Calculations on Ga₆SSeTe₄ (Cm) with DFT (LDA) (remark: doubtful: it includes the strain energy of another functional's geometry) yield a Ga₃Te₂Se–Ga₃Te₂S mixing energy (C2/m endmembers as reference) of 0.547 meV atom⁻¹.